PBEsol run on Ta6WMo in No. 139 (remark: without LO-TO splitting) finished: ω_max(Γ) = 212 cm-1
PBEsol+D3(BJ) run on GaAl6P3As4 in No. 2, neutral arsenic vacancy defect (VAs) (next to 4 Al and 2 Ga), 28-atom supercell, referenced to the pure elements (remark: doubtful: it includes the strain energy of another functional's geometry) finished: ΔEf = 1.01 eV
HSE06 run on AuNiBi2 in No. 164 finished: electronic density of states near the Fermi level (within about 0.2 eV) = 0.347 states/eV per atom, average electron speed at the Fermi level = 8.366 10⁵ m/s
LDA run on Al2GeS in No. 122 finished: reciprocal of the direction-averaged inverse hole effective mass = 0.539 m₀
PBEsol run on MgScIr2Ga2 in P-3m1 finished: cell volume per atom = 15.4 Å^3/atom
PBEsol run on Sr7TaO8 in No. 139, widely separated impurity pair finished: minimum Ta–Ta separation = 5.291 Å
optPBE-vdW run on PtPd in No. 187 finished: electronic density of states near the Fermi level (within about 0.4 eV) = 1.738 states/eV per atom
HISS+SOC run on Mo2SSe3, isolated sheet finished: calculated widest DOS gap near the Fermi level EF = 2.002 eV, calculated ε(lowest unoccupied) − ε(highest occupied) = 2.002 eV
r2SCAN run on Nb3MoAl2C2 in No. 156, (11-20) face, slab thickness = 6.1 Å finished: E_surf = 2.68 J/m^2
HSE06 run on Y2ScIn3Se6 in No. 12, calcium dopant on an yttrium site (CaY), on 1 of 6 sublattice sites finished: calculated widest DOS gap near the Fermi level EF = 0.951 eV, calculated ε(lowest unoccupied) − ε(highest occupied) = 0.000 eV
r2SCAN run on Ti2As in I4/mmm, (001) surface, 21.1 Å film finished: mean nearest-neighbour distance = 2.606 Å, separation of the film's two opposite outermost atomic planes = 18.62 Å, shortest interatomic contact = 2.597 Å
r²SCAN+D3(BJ)-ATM run on Nb2TiVO8 in No. 65, (010) face, slab thickness = 10.0 Å finished: electronic density of states near the Fermi level (within about 0.2 eV) = 0.122 states/eV per atom, spin polarization ratio near the Fermi energy = 98.28 %, maximum site-projected spin moment = 1.827 μB
PBEsol run on CaPdCuGa in No. 160, (11-20) face, slab thickness = 4.3 Å (remark: doubtful) finished: workfunction = 3.85 eV
PET-OMat-S (machine-learned potential) run on MoAlCu4 in No. 5 finished: transverse elastic wave velocity in the polycrystal = 2.230 km/s, Debye temperature from elastic wave velocities = 317.2 K
PET-OMat-S (machine-learned potential) run on Mg2InN in No. 166 finished: cell volume per atom = 17.3 Å^3/atom
PBEsol run on Co2BiO6 in P-31m, neutral Bi-on-Co antisite, 27-atom cell, from the pure elements (remark: doubtful) finished: ΔEf = 1.61 eV